Computed values

compound; space group; system; functional; remark; result
Ti3SrBa2O9; Cmmm; -; GGA-PBEsol; doubtful; hole mass (harmonic mean over directions) 1.137 m_e
Mo2Ta2O11; R-3m; +2.25% uniaxial strain parallel to [11-20]; DFT-LDA; doubtful; hole mass (harmonic mean over directions) 2.165 m_e
ordered Ga0.5Al0.5N; P3m1; biaxially strained by +2.4% in the (0001) plane; DFT-LDA; -; "hole mass (harmonic mean over directions) 0.589 m_e; energy relative to the unstrained cell 16.66 meV/atom; mean in-plane stress, positive in tension 9.986 GPa"
ordered Na0.25Li0.75H; Pmmm; +1.5% biaxial (100) strain at constant perpendicular cell length; mBJ; doubtful; hole mass (harmonic mean over directions) 1.642 m_e
lithium hexafluorobismuthate; R-3; -; GGA-PBEsol; doubtful; hole mass (harmonic mean over directions) 6.781 m_e
Ti2HfSr3O9; P4/mmm; -; GGA-PBE; doubtful; hole mass (harmonic mean over directions) 1.443 m_e
AlScYN3; Imm2; biaxially strained by +2.4% in the (001) plane; mBJ; -; hole mass (harmonic mean over directions) 0.490 m_e
Ga5P2As3; R3m; -; GGA-PBEsol; -; hole mass (harmonic mean over directions) 0.130 m_e
Al6GaSb7; R3m; -; r²SCAN; -; hole mass (harmonic mean over directions) 0.166 m_e
ordered Ta0.5Nb0.5AsO5; Pm; -; PBEsol+U; -; hole mass (harmonic mean over directions) 1.709 m_e
MgSrSe2; P4/mmm; -; r²SCAN; -; hole mass (harmonic mean over directions) 0.374 m_e
orthorhombic perovskite barium metaplumbate; -; -; GLLB-SC; doubtful: the differences between the cells may be largely numerical noise or rounding; hole mass (harmonic mean over directions) 0.710 m_e
Ga2Si2O7; C2/c; -; GGA-PBEsol; doubtful; hole mass (harmonic mean over directions) 3.781 m_e
ScGaCu2O4; P-3m1; -; GGA-PBEsol; doubtful; hole mass (harmonic mean over directions) 1.037 m_e
YInF6; P4/mmm; +0.75% biaxial strain in the (110) plane; r²SCAN; doubtful; hole mass (harmonic mean over directions) 3.564 m_e
brannerite-type ZnV2O6; C2/m; -2.4% uniaxial strain along [010]; DFT-LDA; -; "hole mass (harmonic mean over directions) 1.123 m_e; energy relative to the unstrained cell 3.763 meV/atom; uniaxial stress, positive in tension -4.665 GPa"
ordered Hf0.75Zr0.25O2; P-42m; -1% uniaxial strain parallel to [001]; GGA-PBEsol; doubtful: two programs disagree under PBEsol; hole mass (harmonic mean over directions) 1.845 m_e
ZrGeSi2O8; C2/m; -; GGA-PBEsol; -; hole mass (harmonic mean over directions) 1.496 m_e
ordered In0.75Al0.125Ga0.125Se; Amm2; -; GGA-PBEsol; -; hole mass (harmonic mean over directions) 0.402 m_e
tetragonal bismuth oxybromide; P4/nmm; -; r2SCAN+D3(BJ); -; hole mass (harmonic mean over directions) 0.982 m_e
NbPb2LaO6; Amm2; -; GGA-PBEsol; doubtful; hole mass (harmonic mean over directions) 0.912 m_e
ordered AlAs0.5Sb0.5; R3m; -; rSCAN; -; hole mass (harmonic mean over directions) 0.212 m_e
ordered Sc0.5In0.25Al0.25N; Cmmm; +2% uniaxial strain parallel to [100]; GGA-PBE; -; "hole mass (harmonic mean over directions) 0.276 m_e; energy relative to the unstrained cell 4.473 meV/atom; uniaxial stress, positive in tension 6.455 GPa"
ordered Ga0.75Al0.25N; C2/m; -; GLLB-SC; doubtful; hole mass (harmonic mean over directions) 0.930 m_e
ZrSi2N4; Pm; -3.6% strain along the [010] axis, no transverse cell relaxation; r²SCAN; doubtful; hole mass (harmonic mean over directions) 1.328 m_e
PtMgSr3O6; R-3c; -; mBJ; doubtful: the differences between the cells may be largely numerical noise or rounding; hole mass (harmonic mean over directions) 2.268 m_e
Ga3PAs2; P3m1; -; GGA-PBE; -; hole mass (harmonic mean over directions) 0.107 m_e
MgMnCl2Br2; C2/m; -; DFT-LDA; doubtful; hole mass (harmonic mean over directions) 0.972 m_e
NaLiIr2O4; P2/m; +2.4% biaxial strain in the (010) plane; GGA-PBE; doubtful; hole mass (harmonic mean over directions) 2.714 m_e
TiSi2O6; C2; +1.5% biaxial (001) strain at constant perpendicular cell length; RPBE; -; "hole mass (harmonic mean over directions) 3.211 m_e; energy relative to the unstrained cell 1.479 meV/atom; mean in-plane stress, positive in tension 1.039 GPa"
LaYAl2O6; R32; +2.4% uniaxial strain along [11-20]; vdW-DF-cx; doubtful: the cells may differ in a second way, such as a distortion that only some of them made, so their differences needn't come from the stated change; hole mass (harmonic mean over directions) 1.070 m_e
ScGe2SbTe5; P3m1; -; GLLB-SC; -; hole mass (harmonic mean over directions) 0.126 m_e